SnAs2O4 in P2_1/c by r²SCAN shifted to the HSE06 gap → refractive index n for 589 nm light polarised at 44° to the c axis 2.08, index of refraction for b-polarized light (589 nm) 2.12, refractive index at 589 nm for light polarized at 22° to a 2.15
BaCa(BO3)F in Cm by r2SCAN meta-GGA → K/μ 3.21, vl 5.17 km/s, S-wave velocity VS 2.42 km/s, average speed of sound 2.73 km/s, θD 332 K, minimum lattice thermal conductivity 0.93 W/m-K
MnRuRhSi in F-43m by r2SCAN meta-GGA → Drude plasma energy ħΩ_p 3.11 eV, Fermi velocity vF (rms) 3.78 ×10⁵ m/s, ρ0 × λ 20.1 ×10⁻¹⁶ Ω m²
Cu2MnI4 in P-42m by r²SCAN+U+rVV10 → E_hull 45 meV/atom, ρ 5.21 g/cm^3, formation energy with SOC -0.412 eV atom⁻¹
Al2Si2O5(OH)4 in Cc by r²SCAN+rVV10 shifted to the HSE06 gap → energy at which direct absorption first reaches 1 per micrometre 7.28 eV, calculated absorption onset relative to the band gap 0.21 eV, energy at which direct absorption first reaches 10 per micrometre 9.21 eV, absorption coefficient at 589 nm from direct transitions 0.00 per μm, ideal solar conversion efficiency of a 0.5 micron thick PV cell without phonon-assisted absorption 0.0 %
SrAlB3O6F2 in P2_1/c by r2SCAN meta-GGA → 3p orbital population per Al atom (occupied states) 0.6, centroid of the occupied Al 3p PDOS (E_VBM = 0) -3.92 eV, 2p orbital population per B atom (occupied states) 1.1, centroid of the occupied B 2p PDOS (E_VBM = 0) -4.42 eV, 2p orbital population per O atom (occupied states) 5.0, centroid of the occupied O 2p PDOS (E_VBM = 0) -2.65 eV
TaMnCo4 in F-43m by r2SCAN meta-GGA → DOS at EF with SOC 0.86 per eV per atom, E_coh with spin-orbit coupling 5.03 eV atom⁻¹
La6Si2PBr3 in C2/m by r²SCAN+rVV10 → nearest-neighbour La–P distance 2.93 Å, nearest-neighbour La–Si distance 2.96 Å, nearest-neighbour La–Br distance 3.25 Å
SbAsTe3 in Pnma by r²SCAN+rVV10 → E_form -0.06 eV atom⁻¹
pyrochlore Ce2Ti2O7 by HSE06 hybrid DFT → calculated band gap Eg 2.27 eV
EuICl in Pnma by r²SCAN+rVV10 → electron effective mass m* 0.51 m_0
AgPtH2Cl8 in C2/m by r²SCAN+rVV10 shifted to the HSE06 gap → n(0) 2.31, electronic dielectric constant 5.32, long-wavelength refractive-index anisotropy 0.715, birefringence at a wavelength of 589 nm 1.754, energy at which direct absorption first reaches 1 per micrometre 1.24 eV, calculated absorption onset relative to the band gap 0.10 eV